Calculated properties

1. AgSc₂In (P4/mmm): LAK (remark: doubtful: it includes the strain energy of another functional's geometry) formation energy per atom -0.3 eV/atom